Relaxed structures from a DFT study of NiI2 adsorbed on Al-terminated NiAl(100)

They can include metastable forms and reference structures, such as a clean host or a free molecule. Learned potentials proposed many of the starting structures, and made any amorphous part.

A slab (Al48I2Ni37), relaxed in rev-vdW-DF2 with the first 48 atoms held:
87
Lattice="10.3862 0 0 -3.9947 9.5872 0 0 0 25" pbc="T T F"
Al 1.997 0.4 6
Al 5.992 1.198 6
Al -0.399 1.997 6
Al 3.595 2.796 6
Al 7.59 3.595 6
Al 1.198 4.394 6
Al 5.193 5.193 6
Al -1.198 5.992 6
Al 2.796 6.791 6
Al 6.791 7.59 6
Al 0.399 8.389 6
Al 4.394 9.188 6
Ni 0 0 7.44
Ni 3.995 0.799 7.44
Ni 7.989 1.598 7.44
Ni 1.598 2.397 7.44
Ni 5.593 3.196 7.44
Ni -0.799 3.995 7.44
Ni 3.196 4.794 7.44
Ni 7.19 5.593 7.44
Ni 0.799 6.392 7.44
Ni 4.794 7.19 7.44
Ni -1.598 7.989 7.44
Ni 2.397 8.788 7.44
Al 1.997 0.4 8.881
Al 5.992 1.198 8.881
Al -0.399 1.997 8.881
Al 3.595 2.796 8.881
Al 7.59 3.595 8.881
Al 1.198 4.394 8.881
Al 5.193 5.193 8.881
Al -1.198 5.992 8.881
Al 2.796 6.791 8.881
Al 6.791 7.59 8.881
Al 0.399 8.389 8.881
Al 4.394 9.188 8.881
Ni 0 0 10.321
Ni 3.995 0.799 10.321
Ni 7.989 1.598 10.321
Ni 1.598 2.397 10.321
Ni 5.593 3.196 10.321
Ni -0.799 3.995 10.321
Ni 3.196 4.794 10.321
Ni 7.19 5.593 10.321
Ni 0.799 6.392 10.321
Ni 4.794 7.19 10.321
Ni -1.598 7.989 10.321
Ni 2.397 8.788 10.321
Al 1.998 0.405 11.774
Al 5.981 1.186 11.76
Al -0.389 2.01 11.76
Al 3.595 2.79 11.774
Al 7.59 3.605 11.756
Al 1.207 4.388 11.783
Al 5.209 5.194 11.773
Al -1.196 5.998 11.767
Al 2.794 6.785 11.767
Al 6.775 7.589 11.773
Al 0.391 8.395 11.782
Al 4.394 9.178 11.756
Ni 10.359 0.035 13.218
Ni 7.989 1.598 13.177
Ni 5.619 3.161 13.217
Ni -0.812 4.004 13.236
Ni 0.799 6.392 13.233
Ni 2.41 8.779 13.236
Ni 3.988 0.793 13.279
Ni 1.605 2.403 13.279
Ni 3.233 4.801 13.251
Ni 7.243 5.604 13.28
Ni 4.741 7.179 13.281
Ni -1.635 7.982 13.25
Al 1.971 0.385 14.613
Al 6.014 1.177 14.608
Al -0.422 2.019 14.608
Al 3.621 2.811 14.613
Al 7.595 3.56 14.602
Al 1.206 4.381 14.649
Al 5.237 5.165 14.604
Al 6.747 7.618 14.604
Al 0.392 8.402 14.649
Al 4.389 9.223 14.602
Al -1.211 5.992 14.677
Al 2.809 6.79 14.676
Ni 0.799 6.392 15.903
I -1.304 6.007 17.384
I 2.901 6.777 17.384

A slab (Al48I2Ni37), relaxed in rev-vdW-DF2 with the first 48 atoms held:
87
Lattice="10.3862 0 0 -3.9947 9.5872 0 0 0 25" pbc="T T F"
Al 1.997 0.4 6
Al 5.992 1.198 6
Al -0.399 1.997 6
Al 3.595 2.796 6
Al 7.59 3.595 6
Al 1.198 4.394 6
Al 5.193 5.193 6
Al -1.198 5.992 6
Al 2.796 6.791 6
Al 6.791 7.59 6
Al 0.399 8.389 6
Al 4.394 9.188 6
Ni 0 0 7.44
Ni 3.995 0.799 7.44
Ni 7.989 1.598 7.44
Ni 1.598 2.397 7.44
Ni 5.593 3.196 7.44
Ni -0.799 3.995 7.44
Ni 3.196 4.794 7.44
Ni 7.19 5.593 7.44
Ni 0.799 6.392 7.44
Ni 4.794 7.19 7.44
Ni -1.598 7.989 7.44
Ni 2.397 8.788 7.44
Al 1.997 0.4 8.881
Al 5.992 1.198 8.881
Al -0.399 1.997 8.881
Al 3.595 2.796 8.881
Al 7.59 3.595 8.881
Al 1.198 4.394 8.881
Al 5.193 5.193 8.881
Al -1.198 5.992 8.881
Al 2.796 6.791 8.881
Al 6.791 7.59 8.881
Al 0.399 8.389 8.881
Al 4.394 9.188 8.881
Ni 0 0 10.321
Ni 3.995 0.799 10.321
Ni 7.989 1.598 10.321
Ni 1.598 2.397 10.321
Ni 5.593 3.196 10.321
Ni -0.799 3.995 10.321
Ni 3.196 4.794 10.321
Ni 7.19 5.593 10.321
Ni 0.799 6.392 10.321
Ni 4.794 7.19 10.321
Ni -1.598 7.989 10.321
Ni 2.397 8.788 10.321
Al 1.991 0.392 11.763
Al 6.006 1.199 11.753
Al -0.399 1.986 11.776
Al 3.59 2.809 11.753
Al 7.594 3.592 11.775
Al 1.215 4.394 11.768
Al 5.189 5.195 11.775
Al -1.192 5.992 11.762
Al 2.785 6.787 11.776
Al 6.788 7.595 11.762
Al 0.395 8.38 11.763
Al 4.388 9.203 11.768
Ni 3.999 0.806 13.178
Ni 1.644 2.382 13.236
Ni 5.582 3.18 13.167
Ni -0.797 3.99 13.225
Ni 7.206 5.615 13.214
Ni 4.789 7.19 13.225
Ni 2.365 8.825 13.236
Ni 7.975 1.633 13.333
Ni 3.234 4.793 13.332
Ni 0.777 6.375 13.277
Ni -1.607 7.976 13.282
Ni 6.384 9.56 13.277
Al 2.022 0.4 14.604
Al 5.952 1.223 14.619
Al -0.366 1.999 14.597
Al 3.633 2.768 14.619
Al 1.196 4.363 14.584
Al -1.181 5.975 14.64
Al 2.785 6.822 14.598
Al 6.769 7.599 14.641
Al 0.39 8.412 14.604
Al 4.366 9.173 14.584
Al 7.551 3.614 14.663
Al 5.226 5.164 14.663
Ni 7.195 5.599 15.967
I -0.94 5.426 17.31
I 6.167 7.61 17.31
